Within r2SCAN, CrMnFe₂ (F-43m, #216) is found to have a permittivity at 633 nm (ε1) of -4.4 and a permittivity at 633 nm (ε2) of 28.
HfTa₃B₄ (Pmm2, #25) was studied in r2SCAN, where its permittivity at 633 nm (ε1) equals 1.2 and its permittivity at 633 nm (ε2) equals 21.
Within r2SCAN, Mg₃Si₂ (P4₃2₁2, #96) is found to have a permittivity at 633 nm (ε1) of 0.07 and a permittivity at 633 nm (ε2) of 33.
Within r2SCAN, LaPd2Al2 (P4/nmm) is found to have a permittivity at 633 nm (ε1) of -9.2 and a permittivity at 633 nm (ε2) of 11.
LiMgPb₂ (P4/mmm, #123) was studied in r2SCAN, where its permittivity at 633 nm (ε1) equals -21 and its permittivity at 633 nm (ε2) equals 3.2.
Within r2SCAN, YFe₄Ga (F-43m, #216) is found to have a permittivity at 633 nm (ε1) of 3.6 and a permittivity at 633 nm (ε2) of 21.
Ga₅Al₄ (I4/mmm, #139) was studied in r2SCAN, where its permittivity at 633 nm (ε1) equals -63 and its permittivity at 633 nm (ε2) equals 21.
Within r2SCAN, MnCoPdGa (F-43m, #216) is found to have a permittivity at 633 nm (ε1) of 8.0 and a permittivity at 633 nm (ε2) of 22.
BaRuIrP₂ (I-4m2, #119) was studied in r2SCAN, where its permittivity at 633 nm (ε1) equals 5.3 and its permittivity at 633 nm (ε2) equals 17.
LaNb₄O₆ (P4/mmm, #123) was studied in r2SCAN, where its permittivity at 633 nm (ε1) equals 5.4 and its permittivity at 633 nm (ε2) equals 15.
Within r2SCAN, Nb₂RuAu (P4/mmm, #123) is found to have a permittivity at 633 nm (ε1) of -3.8 and a permittivity at 633 nm (ε2) of 31.
Within r2SCAN, SrNi₂RhGa₄ (R-3m, #166) is found to have a permittivity at 633 nm (ε1) of -4.6 and a permittivity at 633 nm (ε2) of 13.